Simulation summary

With HSE, we obtain for Ca2LaRuO6 (space group P-1, no. 2) a theoretical direct gap E_g^dir of 2.64 eV. Calculations on Na3Li3MgCl8 (space group R-3m, no. 166) with HSE yield a theoretical direct gap E_g^dir of 6.95 eV and a theoretical band gap with SOC of 6.91 eV.